compound & space group & case & experimental value & method & remark & calculated bandgap energy [eV] \\
\hline
trigonal GeSiO4 & P321, #150 & at 9 GPa & - & vdW-DF-cx & - & 4.36 \\
monoclinic OsRuAl4 & C2/m, #12 & +1.2% shear deformation between [010] and [100] & - & GGA-PBE & doubtful: so small a gap may close between the k-points & 0.04 \\
alpha-LiGaO2 & - & - & LiGaO2 (Pna21): band gap 5.2 eV & PBE0@PBE & - & 6.47 \\
trigonal BeCd3Se2Te2 & P3m1, #156 & - & - & PBE0@PBE & - & 1.79 \\